Q: What does HISS give for a near-interfacial V_Si center in a Si$_{2}$N$_{2}$O-on-Si(001) stack (7.8 Å on the Si side of interface 1, site bonded to 4 Si atoms) (remark: one site in one model; a nearby site is lower; a lower state of another sort isn't counted; the same calculation in HSE06 missed its lab check)?
A: The effective correlation energy U (charge +1) is 0.37 eV, the effective correlation energy U (charge 0) is 0.55 eV and the effective correlation energy U (charge -1) is 0.43 eV.

Q: What does r2SCAN ΔSCF on r2SCAN+rVV10 geometries give for an O atom (bonded to H and O, and to Hf of the surface; donating an H bond to F) of intact adsorbed H2O2 on fluorinated monoclinic HfO$_{2}$($\bar{1}$11) with a surface F density of 18.3 × 10¹⁴ cm⁻² (surface concentration Γ = 0.76 nm⁻²) (remark: not checked against measurements; the surface is metastable, as it has a lower form; a bond of the surface opens)?
A: The initial-state part of the O 1s shift (relative to O bonded to H and O in gaseous H2O2) is 2.75 eV.

Q: What does optB88-vdW//rev-vdW-DF2 give for the reaction ScCp2Cl(g) + 8/3 SiH3Cl(g) → ScSi(s) + 1/6 SiCl4(g) + 2 CpH(g) + 3/2 SiCl2(g) + 3 H2(g) (remark: this method missed its lab check, putting depositions too far uphill)?
A: The electronic reaction energy is 3.82 eV, the reaction free energy with each gas at 1 bar (200 °C) is 1.89 eV, the reaction free energy with each gas at 1 bar (300 °C) is 1.51 eV and the reaction free energy with each gas at 1 bar (400 °C) is 1.13 eV.

Task: estimate the r2SCAN result for an Al–C defect pair (Al$_{B}$–C$_{B}$) in hexagonal BN (at the measured lattice, charge 0, C1 symmetry, atom: the defect's C, with 3 N as neighbours).
Answer: on-site force constant (stiffest axis, with all other atoms held) 59.9 eV/Å², on-site force constant (middle axis, with all other atoms held) 52.2 eV/Å² and on-site force constant (softest axis, with all other atoms held) 4.36 eV/Å²

Task: estimate the r2SCAN+rVV10 with HSE06 band edges + a hydrogenic model with r2SCAN's band mass result for an interstitial Zn atom (Zn$_{i}$) in paraguanajuatite (Bi$_{2}$Se$_{3}$) (remark: a lower state may be missing; spin-orbit coupling matters here, and is left out; this method missed its lab check).
Answer: transition level above valence band (+2/+1) 0.80 eV, transition level below conduction band (+2/+1) 0.00 eV, transition level above valence band (+1/0) 0.81 eV and transition level below conduction band (+1/0) 0.00 eV

Task: estimate the HSE06 + one-dimensional multiphonon theory result for an interstitial Cu atom (Cu$_{i}$) in sapphire (Al$_{2}$O$_{3}$) (spin state with total moment 0 μB for defect charge +1 and 1 μB for defect charge 0) (remark: one charge is never the lowest (negative U); the carrier changes its orbital on the way; from an extrapolated curve; other routes probably dominate; such values missed their lab check badly, and real capture can be far faster).
Answer: direct multiphonon capture cross-section at 300 K (electron capture at charge +1) 1.1e-16 cm², direct multiphonon capture cross-section at 150 K (electron capture at charge +1) 8.4e-19 cm², direct multiphonon capture cross-section at 450 K (electron capture at charge +1) 1.1e-15 cm², direct multiphonon capture coefficient at 300 K (electron capture at charge +1) 2e-09 cm³/s and activation energy of the capture cross-section near 300 K (electron capture at charge +1) 0.17 eV

Q: What does harmonic transition-state theory on rev-vdW-DF2 give for the reaction SiH3CH3* → CH3* + SiH3* on Si-terminated IrSi(011) (axes b < a < c) precovered with 7.6 Si per nm² (1.57 nm² cell) (remark: this method missed its lab check on clean surfaces' barriers; the surface itself rearranges)?
A: The log10 of the forward rate constant in s⁻¹ (200 °C) is -5.1, the log10 of the forward rate constant in s⁻¹ (300 °C) is -2.3, the log10 of the forward rate constant in s⁻¹ (400 °C) is -0.4, the log10 of the backward rate constant in s⁻¹ (300 °C, per site at unit coverages) is -8.6 and the log10 of the reaction probability per collision from the gas (300 °C) is -14.0.

Task: estimate the r2SCAN result for an O atom (bonded to 2 In, 1 Ga and 1 Zn; 2.88 Å from the defect) at interstitial H (charge -1; as H on metal; nearest metals Ga at 1.6 Å, In at 2.1 Å, In at 2.9 Å, Zn at 3.4 Å and Ga at 3.7 Å) in amorphous In-Ga-Zn oxide (In:Ga:Zn = 2:1:3) (remark: such values missed their lab check; a learned potential made the glass; usually not the lowest form at this charge; includes a lasting rearrangement of the glass).
Answer: quadrupole coupling C_Q of ¹⁷O -2.47 MHz and field-gradient asymmetry η 0.46

Task: estimate the RPBE on r2SCAN geometries result for vacancy-assisted Cd migration in hexagonal MoC (P$\bar{6}$m2) (Mo-site substitutional–vacancy pair, vacancy also on the Mo site) (remark: the same calculation in r2SCAN missed its lab check).
Answer: activation energy of diffusion at a fixed vacancy concentration 2.69 eV

Q: What does LAK on r2SCAN geometries give for an O atom (bonded to 4 In; 3.85 Å from the defect) at interstitial H (charge +1; as a hydroxyl; nearest metals In at 2.5 Å, In at 2.6 Å, In at 2.7 Å, In at 2.8 Å and In at 3.0 Å) in glassy In$_{2}$O$_{3}$ (remark: such values missed their lab check; a learned potential made the glass; the sign means little, as η is near 1)?
A: The quadrupole coupling C_Q of ¹⁷O is -1.51 MHz.

Task: estimate the optB88-vdW//rev-vdW-DF2 result for CH$_{3}$CCH$_{2}$* → CH$_{3}$CCH* + H* on the Al-terminated Ni$_{2}$Al$_{3}$(10$\bar{1}$1) surface (remark: the same calculation in rev-vdW-DF2 missed its lab check).
Answer: activation barrier from the adsorbed reactant 0.53 eV

Q: What does r2SCAN+rVV10 give for a cluster of 2 tungsten atoms on the bare La$_{2}$O$_{3}$(0001) surface, hexagonal polymorph (adsorption only, no surface reaction) (remark: this method missed its lab check)?
A: The energy of the heaped or upright form less the flat-lying form is 1.93 eV.

Q: What does r2SCAN+rVV10 give for the band of the skeletal bend at CH bonded to two C and Ru (mixed with the bend of CH bonded to two C and Ru; skeletal bend at Ru bonded to five C and two O; the higher in wavenumber of 2 such; one mode per cell) at the reacting site before the step O-Ru(C5H5)* + HCOOH → O-Ru(O2CH)* + CpH (earlier: RuCp2 binds at O-H and loses Cp as CpH) on (101) surface of α-cristobalite SiO$_{2}$ with 4.9 Q³ silanols/nm² (1.6 nm² supercell) (remark: such values missed their lab check in r2SCAN+rVV10)?
A: The harmonic wavenumber is 824 cm-1.

Q: What does RPBE//rev-vdW-DF2 give for N$_{2}$H$_{4}$(a) → NH$_{2}$NH(a) + H(a) on Ru(0001) precovered with 1.3 2,3-dimethylbutadiene/nm² (1.59 nm² cell, dmbd: 2,3-dimethylbutadiene) (remark: not checked against measurements)?
A: The reaction energy (each species adsorbed separately) is -0.63 eV.

Q: What does harmonic transition-state theory on RPBE//rev-vdW-DF2 give for the reaction BHBr2* → BBr2* + H* on W(110)?
A: The log10 of the backward rate constant in s⁻¹ (300 °C, per site at unit coverages) is 8.8.

Q: What does BEEF-vdW on rev-vdW-DF2 geometries give for an ordered monolayer of the thiol C6H6S (R-SH → RS* + ½ H2, R = phenyl) on Ta-terminated (0001) face of θ-TaN (surface density 4.48 molecules per nm², 2 in each cell) (remark: not checked against measurements; the uncoated surface has a lower, rebuilt form; a ring has leant over, and binds through its carbons)?
A: The reaction energy per molecule (from the uncoated surface and the gas, negative if favourable) is -2.49 eV.

Q: What does harmonic transition-state theory on optB88-vdW//rev-vdW-DF2 give for the reaction Ni(iPr-amd)2* → Ni(CH3CH(CH3)NC(CH3)NC(CH3)CH3)(iPr-amd)* + H* on Al/Ni-terminated NiAl(110) precovered with 0.6 iPr-amd per nm² (1.64 nm² cell, iPr-amd: N,N'-diisopropylacetamidinate) (remark: the same calculation in rev-vdW-DF2 missed its lab check on clean surfaces' barriers; any barrier to entering the layer is left out; may be too fast, as any rise to the separated fragments isn't counted)?
A: The log10 of the reaction probability per collision from the gas (300 °C, if the layer doesn't block it) is -2.2.

Task: estimate the PBEsol result for the band of the Ga-O stretch of OH bonded to Ga (the lower in wavenumber of 2 such; one mode per cell) at the reacting site before the step O-H* + O-AlCl2* → (O)2AlCl* + HCl (earlier: AlCl3 monomer binds at O-H and loses Cl as HCl) on InGaZnO$_{4}$ (amorphous, surface OH: 6.9 nm⁻²) (1.2 nm² supercell) (remark: one small patch, and a learned potential made the glass; other bonds also changed, which the equation doesn't show).
Answer: mean length of the stretching bonds 1.823 Å

Q: What does PBEsol on rescaled r2SCAN geometries give for an interstitial Br atom (Br$_{i}$) in cubic IrAl (Pm$\bar{3}$m) (in equilibrium with Br$_{2}$ at 1 bar, compound phases excluded) (remark: not checked against measurements; the real crystal is probably full of vacancies, unlike this ideal one; the small cell strains the interstitial, raising its energy)?
A: The log10 of the solubility in Br atoms per host atom (100 °C) is -141.3, the log10 of the solubility in Br atoms per host atom (400 °C) is -80.2 and the log10 of the solubility in Br atoms per host atom (800 °C) is -51.8.

Q: What does r2SCAN ΔSCF give for a Ge–Te defect pair (Ge$_{Si}$–Te$_{Si}$) in c-Si (charge 0, atom: Ge with 3 Si at 2.36 to 2.37 Å and 1 Te at 2.76 Å, part of the defect) (remark: such values missed their lab check; one k-point can split like atoms by about 0.3 eV)?
A: The initial-state part of the Ge 2p shift (relative to Ge on Si's site at charge 0) is 0.43 eV.

Task: estimate the LDA on PBEsol geometries result for Ag randomly substituted for Co in cubic CoSi$_{2}$ (Fm$\bar{3}$m) (Co-site fraction 17%, overall site fraction 5.8/100).
Answer: density of states at the Fermi level 0.28 states/(eV atom)

Task: estimate the r2SCAN+rVV10//rev-vdW-DF2 result for the reaction Hf(MeCp)(NH)* → Hf(MeCp)* + NH* on Hf/N-terminated HfN(100) (remark: the same calculation in rev-vdW-DF2 missed its lab check).
Answer: activation barrier from the adsorbed reactant 2.43 eV

Q: What does DD-PBE0 on HSE06 geometries give for an Al–Ti defect pair (Al$_{Ga}$–Ti$_{Ga}$) in monoclinic Ga$_{2}$O$_{3}$ (charge 0, spin 1/2, on the Ga site with 6 O at a mean 2.00 Å and the Ga site with 6 O at a mean 2.00 Å, about C1 symmetry, nucleus: Ga with 4 O at 1.83 to 1.87 Å, 3.29 Å from the atom with the most spin)?
A: The net spin on the atom (in its Voronoi cell) is 0.003 electrons.

Task: estimate the RPBE ΔSCF on r2SCAN+rVV10 geometries result for a C atom (bonded to 3 H and Si; one of 6 alike) of intact adsorbed SiMe3(NHSiMe3) on clean (110) surface of RuAl (surface concentration Γ = 1.00 nm⁻²) (remark: not checked against measurements; at best metastable, as a reacted form is lower; the hole is probably overscreened in this small cell; a charge-transfer final state, so the main line may lie higher).
Answer: core-level C 1s binding-energy shift (relative to C bonded to 3 H and Si in gaseous SiMe3(NHSiMe3), after adding the adsorbate-free surface's work function) -0.05 eV